A15 vanadium-gallium | DFT-PBE | density of states within about 0.2 eV of the Fermi level: 1.805 states/eV per atom | spin polarisation near the Fermi level: -1.72 % | largest spin moment on one atom: 0.109 μB
Sc6 Te2 V1 (P-62m, #189) | DFT (LDA) | density of states within about 0.2 eV of the Fermi level: 0.755 states/eV per atom
Ge1 H3 Zr1 (Cmcm, #63) | DFT-PBE | density of states within about 0.2 eV of the Fermi level: 0.147 states/eV per atom
Pb5 Si1 Sn2 (R3m, #160) | rVV10 | density of states within about 0.2 eV of the Fermi level: 0.247 states/eV per atom